DFT results

| Formula | Case | Theory | Remark | Harmonic ΔG_ads at 200 °C, 10 Pa [eV] | Harmonic ΔG_ads at 300 °C, 10 Pa [eV] | Harmonic ΔG_ads at 400 °C, 10 Pa [eV] |
|---|---|---|---|---|---|---|
| Mo(PhEt)2 adsorbed on Mo(321) | PhEt: ethylbenzene | r2SCAN+rVV10//rev-vdW-DF2 | the same calculation in rev-vdW-DF2 missed its lab check on binding energies | -5.12 | -4.83 | -4.55 |